compound; symmetry; case; theory; maximum p-type thermoelectric figure of merit at 900 K (κL scaled from 300 K)
MgCdZn2Sb4; P21; temperature: 900, bands: hse06, carriers: holes, doping: 19; derived from AMSET without the carriers' screening of phonons (r²SCAN's bands fitted to HSE06's, with spin-orbit coupling), and from the phonons' Boltzmann equation (r²SCAN); 1.96